CuPN2 (space group #43) by PBEsol (remark: doubtful: it relaxed to a cell whose proportions differ from the given one's by over 8%) => CBM effective mass 0.42 m0
double perovskite La2ZnTiO6, (010) surface, 5.6 Å thin film by r2SCAN => ionisation energy 5.4 eV
Y-Au-Al compound Y3Au2Al7 (space group #166) by MACE-MPA-0 (machine-learned potential) => formation energy per atom -0.6 eV per atom
Hf2TaSe4Te2 (space group P3m1), As substituting for Te (next to 3 Hf), 1 in 8 by optB88-vdW => density of states within about 0.4 eV of the Fermi energy 0.361 states/eV per atom